First-principles data

| crystal | space group | method | result |
|---|---|---|---|
| Li4SeO5 | C2/c | HSE06 | calculated smallest direct gap 5.10 eV; ρ 3.22 g/cm³; formation energy ΔEcp relative to the most competing phases -19 meV per atom |
| elpasolite Rb2KGaF6 | Fm-3m | G0W0 with spin-orbit coupling | calculated bandgap energy 10.9 eV |